Si2CN4 in Aea2, vanadium replacing C | HSE06 (remark: less sure for a partly filled d or f shell; a charge may not be stable; the host's gap may be too narrow; this method missed its lab check) | (0/-1) charge transition level above the VBM: 3.88 eV | (0/-1) charge transition level below the CBM: 1.90 eV | (-1/-2) charge transition level above the VBM: 3.97 eV | (-1/-2) charge transition level below the CBM: 1.81 eV
sphalerite (ZnS), point defect Te_S | DD-RSH-CAM | (+1/0) charge transition level above the VBM: 0.40 eV | (+1/0) charge transition level below the CBM: 3.69 eV
Cu2O in Pn-3m, point defect Rh_Cu | G0W0 from r2SCAN + r2SCAN relaxation energies (remark: spin-orbit coupling matters here, and is left out; less sure for a partly filled d or f shell; not converged with the cell's size; not checked against measurements) | (+1/0) charge transition level above the VBM: 0.48 eV | (0/-1) charge transition level above the VBM: 1.30 eV
GaAl3P4 in P-43m, point defect N_i, chemically ordered alloy | DD-RSH-CAM (remark: a lower state may be missing; this method missed its lab check) | (+1/0) charge transition level above the VBM: 0.47 eV | (+1/0) charge transition level below the CBM: 1.98 eV | (0/-1) charge transition level above the VBM: 1.60 eV | (0/-1) charge transition level below the CBM: 0.85 eV
alpha-Al2O3, Va_O-Ge_Al complex, spin magnetic moments of 1 and 0 μB in charge states +2 and +1, respectively | HSE06 (remark: one charge is never the lowest (negative U)) | (+2/+1) charge transition level above the VBM: 2.26 eV | (+2/+1) charge transition level below the CBM: 5.86 eV
additional zinc atom in the amorphous Zr2Al2O7 matrix, averaged over the lowest-energy site in each cell | DD-PBE0 on r2SCAN geometries (remark: not checked against measurements; a learned potential made the glass; charge or spin leaves the guest in some cells) | (+2/0) charge transition level above the VBM: 4.52 eV
HfZrO4 in P21, Er on Hf's site, an ordered alloy | DD-RSH-CAM (remark: this method missed its lab check; 4f levels left out) | (+1/-1) charge transition level above the VBM: 1.49 eV | (+1/-1) charge transition level below the CBM: 5.23 eV
Ge, N_Ge-C_Ge complex, total magnetic moment 0 μB for q = -1 and 1 μB for q = -2, metastable configuration at q = -1 | HISS (remark: it has rearranged away from the named sites; one charge is never the lowest (negative U); this method missed its lab check) | (-1/-2) charge transition level above the VBM: 0.56 eV | (-1/-2) charge transition level below the CBM: 0.50 eV
In3AlAs4 in P-43m, Ir on In's site, an ordered alloy | DD-RSH-CAM (remark: spin-orbit coupling matters here, and is left out; less sure for a partly filled d or f shell; a charge may not be stable) | (+2/+1) charge transition level above the VBM: 0.18 eV | (+2/+1) charge transition level below the CBM: 0.98 eV
B4C in Cm, point defect Pt_i | G0W0 from r2SCAN + r2SCAN relaxation energies (remark: a lower state may be missing; spin-orbit coupling matters here, and is left out; less sure for a partly filled d or f shell; the host's gap may be too narrow; not converged with the cell's size; not checked against measurements) | (+1/0) charge transition level above the VBM: 0.96 eV | (0/-2) charge transition level above the VBM: 3.21 eV
Mg3CdTe4 in P-43m, point defect Ta_Cd, chemically ordered alloy | HSE06 (remark: spin-orbit coupling matters here, and is left out; less sure for a partly filled d or f shell; the host's gap may be too narrow) | (+2/+1) charge transition level above the VBM: 0.61 eV | (+2/+1) charge transition level below the CBM: 2.14 eV | (+1/0) charge transition level above the VBM: 2.13 eV | (+1/0) charge transition level below the CBM: 0.62 eV
cubic Sc2O3, vanadium replacing Sc, at the 24d position, 6 × O at ⟨d⟩ = 2.12 Å | HSE06 (remark: less sure for a partly filled d or f shell; the host's gap may be too narrow; this method missed its lab check) | (+2/+1) charge transition level above the VBM: 1.67 eV | (+2/+1) charge transition level below the CBM: 4.05 eV | (+1/0) charge transition level above the VBM: 2.61 eV | (+1/0) charge transition level below the CBM: 3.11 eV | (0/-1) charge transition level above the VBM: 4.49 eV | (0/-1) charge transition level below the CBM: 1.22 eV
beta-Si3N4, Va_N-C_Si complex, 3-coordinate N site, mean N–Si bond length 1.74 Å, spin-only moments 1 μB (charge -2) and 0 μB (charge -3), charge -2 in a higher-lying local minimum | DD-r2SCAN (remark: it has rearranged away from the named sites; the same atoms are lower as another defect) | (-2/-3) charge transition level above the VBM: 4.42 eV | (-2/-3) charge transition level below the CBM: 2.53 eV
normal spinel MgAl2O4, point defect Cd_Al | DD-RSH-CAM (remark: a lower state may be missing; the host's gap may be too wide; this method missed its lab check) | (+1/0) charge transition level above the VBM: 2.15 eV | (+1/0) charge transition level below the CBM: 7.08 eV | (0/-1) charge transition level above the VBM: 2.54 eV | (0/-1) charge transition level below the CBM: 6.70 eV
beta-SiC, point defect N_i, spin magnetic moments of 0 and 1 μB in charge states +1 and 0, respectively | HISS (remark: the spin is unsure; this method missed its lab check) | (+1/0) charge transition level above the VBM: 1.28 eV | (+1/0) charge transition level below the CBM: 1.47 eV
Al8SbAs7 in F-43m, point defect Se_As, ordered alloy, 24g site, CN = 4 (Al), mean bond 2.47 Å | DD-RSH-CAM + a hydrogenic model with r2SCAN's band mass (remark: this method missed its lab check) | (+1/0) charge transition level above the VBM: 1.75 eV | (+1/0) charge transition level below the CBM: 0.03 eV